Calculated properties

## Co₂FeSi [Fm3̄m], (110) facet, 7.8 Å thick
DFT-PBEsol results
work function: 5.0 eV

## CoNiSi₂ [P2₁], (100) facet, 13.2 Å thick
PET-OMat-S (machine-learned potential) results
surface energy: 1.7 J/m2